| crystal | system | functional | remark | result |
|---|---|---|---|---|
| gas-phase reaction Co(tfac)2 → Co(tfac) + tfac | tfac: trifluoroacetylacetonato | PBE0-D3(BJ) | - | reactant Co-O distance to the leaving group 1.932 Å; summed Wiberg-Mayer bond order to the departing ligand 0.61; total Bader charge of the departing ligand in the reactant complex -0.71 e; vertical electronic dissociation energy (unrelaxed fragments) 521 kJ mol⁻¹ |
| gas-phase reaction CoCp(CO)(thf) → CoCp(CO) + THF | thf: tetrahydrofuran | PBE0-D3(BJ) | a ground state's spin is unsure | reactant Co-O distance to the leaving group 2.180 Å; summed Wiberg-Mayer bond order to the departing ligand 0.16; relaxed force constant (1/compliance constant) of the scissile bond 41 N/m; total Bader charge of the departing ligand in the reactant complex 0.03 e; vertical electronic dissociation energy (unrelaxed fragments) 51 kJ mol⁻¹ |